First-principles data

am-InGaZnO4, Zn atom (neighbours O at 1.92, 2.03 and 2.18 Å; H at 1.67 Å; nearest metal Zn at 3.07 Å; 1.67 Å from the defect) at interstitial H (charge -1; as H on metal; nearest metals Zn at 1.7 Å, Zn at 1.7 Å, In at 2.6 Å, Ga at 3.3 Å and Zn at 3.3 Å) by LAK ΔSCF on r²SCAN geometries (remark: not checked against measurements; a learned potential made the glass; usually not the lowest form at this charge; without the cell's charged background, about 0.2 eV higher per unit of positive charge) => Zn 2p core-level shift (CLS) from the mean Zn binding energy in the pristine film 0.06 eV